DFT results

Compound; Space group; Case; Method; Result
Cd6S3Te4Zn; R3m, No. 160; -; GGA-PBEsol; V/N 29.1 Å³/atom
CoMoTi; P3m1, No. 156; lattice parameters set to WMoCo values; LDA; magnetic moment per atom 0.22 μB/atom
O6Si2Sn; C222, No. 21; under an applied pressure of 5 GPa; rigid-ion Morse (force field); V/N 16.1 Å³/atom
C2H4N2S2; P21/c; at 2 GPa; DD-r²SCANH; calculated direct gap E_g,dir 4.033 eV